Computed values

pristine molybdenum (110) substrate, surface Mo atom (bonded to 10 Mo, and to C of the adsorbate; level with the adsorbate-free surface's top heavy atom; one of 3 alike) beside the adsorbed product of the step AlMe3 → AlMe2* + Me*, θ = 0.89 nm⁻² by PBEsol ΔSCF on r2SCAN+rVV10 geometries (remark: its lab check passed, but had no case like this; the product may have lower forms) → core-level Mo 3d5/2 binding energy (from the Fermi level, calibrated to one measured line) 227.71 eV, core-level Mo 3d5/2 binding-energy shift (relative to the substrate's own line) -0.18 eV
AlAs, interstitial F, optimal growth conditions for doping, F at -4.75 eV on a chemical-potential scale where the pure element is 0 by r2SCAN with HSE06 band edges (remark: a lower state may be missing; not checked against measurements) → formation energy with Fermi level at valence band top (charge +1) 2.04 eV, formation energy with Fermi level at valence band top (charge -1) 2.91 eV, formation energy with Fermi level in mid gap 1.87 eV
GaN, F-on-N substitution, charge +1, spin 1/2, about Cs symmetry, nucleus: F with 3 Ga at 2.05 to 2.07 Å, part of the defect, 2.67 Å from the atom with the most spin by r2SCAN on HSE06 geometries (remark: this charge is never the stable one) → net spin on the atom (in its Voronoi cell) 0.128 electrons
gaseous Sb(NH2), name: amidoantimony by ωB97X-D3(BJ) (remark: a ground state's spin is unsure) → Sb-N distance 2.020 Å
silanol-terminated SiO$_{2}$ (α-cristobalite, (101) face) with 4.9 single ≡Si–OH sites per nm², Ru atom (in C7H9Ru; bonded to 5 C, and to 2 O of the surface) of the adsorbed product of the step O-H* + Ru(EtCp)(dmpd) → O-Ru(EtCp)* + Hdmpd (dmpd = 2,4-dimethylpentadienyl), θ = 0.61 nm⁻² by PBEsol ΔSCF on r2SCAN+rVV10 geometries (remark: its lab check passed, but had no case like this; its calibration, in a metal, may not carry over; the product may have lower forms; less sure for a transition metal in a compound) → core-level Ru 3d5/2 binding energy (from the vacuum level of the adsorbate-free surface, calibrated to one measured line) 286.06 eV
bare Ru(0001), reaction MoO2Cl2 → MoOCl2* + O* at a full inhibitor layer of acetic acid (bound by AcOH → C2H3O2* + ½ H2; 7.6 per nm²), 1.57 nm² cell by rev-vdW-DF2//r2SCAN+rVV10 (remark: not checked against measurements; the inhibitors move aside, over an unknown barrier) → transition-state energy (relative to the separated reactants) 2.13 eV, shift of the transition-state energy by the inhibitor (inhibited less uninhibited surface, each at its best site) 4.66 eV, reaction energy (from the separated reactants to the adsorbed products) 1.56 eV
interstitially dissolved C at the (112)[1$\bar{1}$0] symmetric tilt boundary in θ-CuAl$_{2}$, 1 solute atom per 0.83 nm² by PBEsol (remark: not checked against measurements; the fracture surfaces are metastable) → Rice-Wang change in the work of separation per solute atom (negative if embrittling) (solute at its most stable site on either fracture surface) -0.05 eV
isolated neutral Li–Ba diatomic system, lowest state found, referenced to the free atoms by scalar-relativistic r2SCAN (remark: not checked against measurements) → interaction energy (0.8 Å apart) 98.26 eV, interaction energy (0.9 Å apart) 66.68 eV, interaction energy (1 Å apart) 46.68 eV, interaction energy (1.1 Å apart) 33.17 eV, interaction energy (1.2 Å apart) 23.60 eV, interaction energy (1.3 Å apart) 16.72 eV
2H-MoSe2 (P63/mmc), N on Se's site by HSE06 (remark: not checked against measurements) → highest stable charge 0.00 e, lowest stable charge -1 e
otherwise H-covered Si(001)-2×1, reaction Ge2H6(g) → GeH3* + GeH3* (dissociative adsorption; GeH3 goes to the Si atom and GeH3 to the Ge atom) at the two atoms of one dimer (bare Si and bare Ge), 2.36 nm² cell by HSE06-D3(BJ)//r2SCAN+rVV10 (remark: not checked against measurements) → adsorption energy before reaction (negative if bound) -0.70 eV, reaction energy (from the separated reactants to the product, at the best site found) -2.64 eV
Ge, Pd at a substitutional site by HSE06 (remark: an unsure finite-size correction; this method missed its lab check on levels) → emission width at 300 K (hole capture at charge -1) 0.22 eV
m-HfO$_{2}$(001) between two Ti$_{3}$AlC(001) contacts, added O atom (bonded to 2 Hf at 2.04 to 2.09 Å and 1 Ti at 2.41 Å; 2.1 Å into the monoclinic HfO2(001) from the electrode's outer plane) at interstitial O (2.1 Å into the monoclinic HfO2(001) from the electrode's outer plane) in a stack by LAK ΔSCF on r2SCAN geometries (remark: atoms' shifts narrowly missed their lab check; one small model of the interface; includes a wider rearrangement of the stack; the stack's own moments are left out; the oxide's binding energies are probably too high) → core-level O 1s binding energy (from the Fermi level, calibrated to one measured line) 530.41 eV
gaseous MgI(OH), name: hydroxoiodomagnesium by ωB97M-V//ωB97X-D3(BJ) → change in the cation's energy on relaxing from the neutral's geometry -0.22 eV, change in the anion's energy on relaxing from the neutral's geometry -0.54 eV
reaction SiF$_{2}$(OSiH$_{3}$)(g) → SiF(OSiH$_{3}$)(g) + F(g) by B2GP-PLYP-D3(BJ)//ωB97X-D3(BJ) (remark: not checked against measurements) → bond dissociation energy at 0 K 4.58 eV
C (#227), vanadium at a substitutional site, ground-state structure at each charge state q by HSE06 → relaxation volume (charge +1, Fermi level at the valence band top) 9.4 Å³, relaxation volume (charge +1, Fermi level at the conduction band bottom) 10.3 Å³, slope of the formation energy with tensile biaxial strain in the (001) plane (charge +1, Fermi level at the valence band top) -488 meV/%, slope of the formation energy with tensile strain under uniaxial stress along [110] (charge +1, Fermi level at the valence band top, minimum over orientations) -338 meV/%, slope of the formation energy with tensile strain under uniaxial stress along [110] (charge +1, Fermi level at the valence band top, maximum over orientations) -146 meV/%
amorphous In-Zn oxide (In:Zn = 2:1), In atom (neighbours O at 2.04, 2.06, 2.14, 2.15 and 2.41 Å; nearest metal In at 3.07 Å; 5.38 Å from the defect) at an O vacancy (charge +1; the missing O was bonded to 4 In; nearest metals In at 2.0 Å, In at 2.3 Å, In at 2.4 Å, In at 2.8 Å and Zn at 3.7 Å) by r2SCAN (remark: not checked against measurements; a learned potential made the glass; the structure isn't a minimum in HSE06; it may ionize in a larger cell; this method's Ga and In couplings were 30 to 70% too small in two measured radicals; the isotropic part lacks core polarization; this form is never the stable one in HSE06) → isotropic ¹¹⁵In hyperfine coupling 84.3 MHz, principal ¹¹⁵In hyperfine value (smallest in size) 82.3 MHz, principal ¹¹⁵In hyperfine value (middle in size) 82.5 MHz, principal ¹¹⁵In hyperfine value (largest in size) 88.2 MHz
NbRh (Pmma), (101) top surface, current along [010], single crystal with fully diffuse surfaces by PBEsol + a Boltzmann size-effect model (remark: not checked against measurements; its bulk resistivity comes from a calculation that missed its lab check; the lattice has imaginary phonons at 295 K in one or more functionals) → square-wire resistivity at 295 K (5 nm wide) 41.1 μΩ cm, square-wire resistivity at 295 K (10 nm wide) 36.3 μΩ cm, square-wire resistivity at 295 K (20 nm wide) 33.8 μΩ cm
isolated neutral Ga–Tc diatomic system, μ < 0 if Tc is δ−, lowest-energy electronic solution found by scalar-relativistic r2SCAN → dipole moment (0.3 Å apart) -1.06 D, dipole moment (0.35 Å apart) -2.23 D, dipole moment (0.4 Å apart) 0.05 D, dipole moment (0.45 Å apart) 0.19 D, dipole moment (0.5 Å apart) 6.25 D, dipole moment (0.6 Å apart) 4.30 D
the reaction cyclo[C(O)CH2CH2CHCHCH2CH2CH]* + O* → cyclo[C(O)CH2CHCHCHCH2CH2CH]* + OH* on Cu(111) by RPBE//rev-vdW-DF2 (remark: not checked against measurements) → reaction energy (each species adsorbed separately) 0.22 eV
amorphous form of InGaZnO$_{4}$, O atom (bonded to 1 In, 1 Ga and 1 Zn; 2.71 Å from the defect) at interstitial H (charge -1; as H on metal; nearest metals In at 1.8 Å, In at 2.0 Å, Ga at 3.0 Å, Ga at 3.0 Å and In at 3.1 Å) by HSE06 on r2SCAN geometries (remark: such values missed their lab check; a learned potential made the glass; usually not the lowest form at this charge; includes a lasting rearrangement of the glass; the sign means little, as η is near 1) → quadrupole coupling C_Q of ¹⁷O 4.74 MHz
bare (100)-oriented silicon surface with asymmetric dimers in a primitive (2×2) pattern, Si atom (bonded to O and 3 C) of intact adsorbed SiMe3(OH), θ = 0.85 nm⁻² by r2SCAN on r2SCAN+rVV10 geometries (remark: at best metastable, as a reacted form is lower) → Bader charge of Si (ground state) 2.88 e, Bader charge of Si (with the core hole, counting its charge) 2.08 e, adsorbate's gain of Bader electrons with the core hole (which overstates the charge transfer) 0.16
amorphous In-Ga-Zn-O (In:Ga:Zn = 3:1:2), In atom (bonded to 5 O at 2.07 to 2.23 Å), pristine structure from quench run 5 by r2SCAN with semicore states (remark: such values missed their lab check, which had only other elements; a learned potential made the glass) → quadrupole coupling C_Q of ¹¹⁵In 357 MHz
[Ag(C$_{5}$H$_{7}$O$_{2}$)(H$_{2}$O)] dissolved in water, linear, singlet, ligand bound by 1 C; ligand, in any protonation state: acetylacetonate by ωB97M-V/SMD//B3LYP-D4 with no outer waters → Wiberg bond order from Ag to the ligand's C 0.27, Wiberg bond order from Ag to water 0.17
amorphous oxide of In and Zn in the atomic ratio 1:1, O atom (bonded to 2 In and 2 Zn; 3.24 Å from the defect) at an O vacancy (charge 0; the missing O was bonded to 3 In and 1 Zn; nearest metals In at 2.0 Å, In at 2.4 Å, Zn at 2.6 Å, In at 2.8 Å and Zn at 3.4 Å) by r2SCAN (remark: not checked against measurements; a learned potential made the glass; with the core hole its sign may differ) → initial-state O 1s binding-energy shift (relative to its element's mean in the defect-free film) 0.14 eV, initial-state O 1s binding-energy shift (relative to the same atom without the defect) 0.03 eV
dissociation of adsorbed CH$_{3}$O into adsorbed CH$_{3}$ and an adsorbed O atom on Ni-terminated δ-Ni$_{2}$Si(100) (axes b < a < c) by r2SCAN+rVV10//rev-vdW-DF2 (remark: not checked against measurements) → reaction energy (each species adsorbed separately) -0.46 eV
amorphous Si$_{3}$N$_{4}$, surface groups: 4.3 NH$_{2}$/nm² + 4.3 NH/nm², reaction N-H* + Ru(EtCp)2 → N-Ru(EtCp)* + EtCpH (Ru(EtCp)2 = bis(ethylcyclopentadienyl)ruthenium) at a full inhibitor layer of butanoic acid (bound by nPrCOOH + NH2* → C4H7O2* + NH3; 4.3 per nm²), surface cell area 1.16 nm², p = 10 Pa by transition-state theory on r2SCAN+rVV10 (remark: not checked against measurements; from a constrained structure, not a true saddle; its edge-sharing tetrahedra may be unusually reactive; one patch of a glass that a learned potential made; the slab has a lower form; with estimated vibrations) → Arrhenius activation energy of the reaction from the adsorbed state (250 °C) 6.13 eV, log10 of the prefactor of the reaction from the adsorbed state in s⁻¹ (250 °C) 12.9, log10 of the rate constant of the reaction from the adsorbed state in s⁻¹ (250 °C) -46.2, log10 of the reaction probability per collision (250 °C) -57.4
wurtzite GaN alloyed with Li and Ti at 2.08% and 4.17% of the cation sites, respectively, stress-free, Ga$_{45}$Ti$_{2}$LiN$_{48}$ SQS supercell, one configuration by r2SCAN+rVV10 (remark: not checked against measurements) → lattice constant a 3.183 Å, lattice constant c 5.171 Å
reaction [Sc(OH)$_{3}$(H$_{2}$O)$_{3}$](aq) ⇌ [Sc(OH)$_{4}$(H$_{2}$O)$_{2}$]⁻(aq) + H⁺(aq) by ωB97M-V/SMD//B3LYP-D4 with 12 explicit outer waters (remark: this method missed its lab check; the method's mean absolute error on like measurements is 1.6 log units) → pKa at 25 °C 10.3, standard Gibbs energy of reaction at 25 °C 58.8 kJ/mol
LuSi (#63), interstitial C by PBEsol + defect scattering theory (remark: not checked against measurements) → residual resistivity in the dilute limit (averaged over directions) 39.6 μΩ cm per at.%
Lu-doped monoclinic Hf$_{0.5}$Zr$_{0.5}$O$_{2}$ (P21/c) with Lu on 12.5% of cation sites and charge-compensating vacancies on 3.12% of O sites, stress-free, Hf$_{14}$Zr$_{14}$Lu$_{4}$O$_{62}$ SQS supercell, one configuration by HSE06 (remark: not checked against measurements) → shortest edge of the pseudocubic cell 5.186 Å, middle edge of the pseudocubic cell 5.193 Å, longest edge of the pseudocubic cell 5.339 Å
Ruddlesden-Popper Sr3Ti2O7 with 1 La for Sr and 1 Al for Ti in 2 formula units, lowest arrangement found, stress-free, space group Amm2, the ideal Ruddlesden-Popper cell's axes a ≤ b by PBEsol on r2SCAN+rVV10 geometries (remark: not checked against measurements) → mean Born effective charge of La along a 3.91 e, mean Born effective charge of La along b 3.91 e, mean Born effective charge of La along c 4.84 e, mean Born effective charge of Sr along a 2.46 e, mean Born effective charge of Sr along b 2.46 e, mean Born effective charge of Sr along c 2.62 e
the gas-phase ion-pair formation e⁻ + YI2(OH) → YI2⁺ + OH⁻ + e⁻ by ωB97M-V//ωB97X-D3(BJ) (remark: not checked against measurements) → thermochemical threshold energy at 0 K 10.46 eV